{"compound": "glassy InGaZnO4", "system": "O atom (bonded to 1 In and 3 Zn; 2.32 Å from the defect) at an O vacancy holding one H (charge -1; as H on metal; the missing O was bonded to 1 In and 3 Zn; nearest metals In at 1.4 Å, Zn at 2.2 Å, Zn at 2.4 Å, Zn at 3.0 Å and In at 3.2 Å)", "method": "LAK on r2SCAN geometries", "remark": "such values missed their lab check; a learned potential made the glass; metals trap two of the electrons, and in HSE06 such forms are almost never as stable as charge +1; includes a lasting rearrangement of the glass", "¹⁷O quadrupolar coupling constant C_Q [MHz]": -2.38}